Simulation summary

MACE-MPA-0+D3(BJ) (machine-learned potential) run on cadmium hafnium nitride (CdHfN2) (I-42d, No. 122) finished: G_H = 41.26 GPa, VRH-averaged elastic modulus E = 111.7 GPa, elastic stiffness coefficient c11 = 152.6 GPa, elastic stiffness coefficient c12 = 108.4 GPa, elastic stiffness coefficient c13 = 112.0 GPa, elastic stiffness coefficient c33 = 182.5 GPa
r2SCAN+D3(BJ) run on W3MoS4Te4 (P3m1), -2% biaxial strain in the (0001) plane finished: cell length a = 3.272 Å, cell parameter along the c axis = 26.85 Å, calculated density = 8.579 g/cm^3, average nearest-neighbor distance ⟨d_NN⟩ = 2.531 Å, minimum first-shell coordination distance d_min of S = 2.407 Å, first-shell S bond distance (max.) = 2.429 Å
HSE run on Lu2BiPO6 (R3m) finished: calculated lowest direct bandgap = 4.150 eV
optB88-vdW run on TaPt2 intermetallic (Cmcm, No. 63), +1.5% [100] uniaxial strain finished: density of states N(E) averaged over approximately E_F ± 0.2 eV = 0.421 states/eV per atom, energy difference ΔE with respect to the unstrained lattice = 3.316 meV atom⁻¹, applied uniaxial stress (σ > 0 for tension) = 4.315 GPa
HSE run on Fr2Ga2Sb2O (C2/m) finished: calculated density = 6.226 g/cm^3, average nearest-neighbor distance ⟨d_NN⟩ = 2.563 Å, cell length a = 12.97 Å, lattice constant b = 4.459 Å, cell parameter along the c axis = 9.078 Å, interaxial angle β in the conventional cell = 120.9 °
GGA-PBEsol run on ordered GaSb0.75P0.25 (P-43m, No. 215), -4.5% [111] uniaxial strain (remark: without LO-TO splitting) finished: top zone-centre optical mode = 332 cm^-1
r2SCAN+SOC run on Lu2AsTe (R3m, No. 160) finished: volume per atom = 25 Å3/atom
HSE run on ZrAg2Au intermetallic (I4/mmm, No. 139) finished: calculated E_gap = 0.0 eV
r²SCAN run on TiPdGe (P-62m) finished: formation energy = -0.7 eV atom⁻¹
HSE run on CsRbTeSe (P3m1) finished: cell length a = 5.762 Å, cell parameter along the c axis = 6.546 Å, calculated density = 3.749 g/cm^3, average nearest-neighbor distance ⟨d_NN⟩ = 3.128 Å
GGA-PBEsol run on ScAuCu intermetallic (Cmcm, No. 63) finished: bulk modulus = 125 GPa
PET-OMAD-S (machine-learned potential) run on HfRhPtAu intermetallic (Pmmm, No. 47) finished: volume per atom = 16 Å3/atom
r2SCAN+D3(BJ) run on HfGe2N4 (I-42d) (remark: doubtful: the cell and its end members may not have kept one structure) finished: mixing enthalpy with respect to I-43d Hf3N4 and I-43d Ge3N4 = 80.24 meV atom⁻¹
GGA-PBEsol run on Mg6SeTe5 (R3, No. 146), +1% (10-10) biaxial strain finished: calculated lowest direct bandgap = 2.124 eV
DFT-LDA run on rubidium sodium cadmium oxide (RbNaCdO2) (C2/m, No. 12) finished: volume per atom = 17 Å3/atom
r2SCAN+D3(BJ) run on TeSe2 (C2, No. 5), -0.8% [010] uniaxial strain (remark: without LO-TO splitting) finished: top zone-centre optical mode = 199 cm^-1